Computed values

r²SCAN+D3(BJ)-ATM run on Ta2Te3 (C2/m), sheet, 1 layer finished: average DOS within approximately ±0.2 eV of the Fermi level = 0.376 states/eV per atom
PBEsol run on In2S2Se2Zn (P1, no. 1), substitutional phosphorus impurity at the selenium site (site 2 of 2), site fraction 1/10 (remark: doubtful) finished: computed widest gap in the density of states around E_F = 0.670 eV
HSE06 run on Na4CdAs2 (sodium cadmium arsenide) (R-3m, no. 166), (11-20) slab, 12.8 Å thick layer finished: computed E_gap = 0.88 eV
r2SCAN run on Ba-Pd-Zn compound Ba4PdZn3 (Pmm2, no. 25), neutral zinc vacancy defect (site 2 of 3), 32-atom supercell finished: maximum displacement of a host atom from its unrelaxed position = 0.381 Å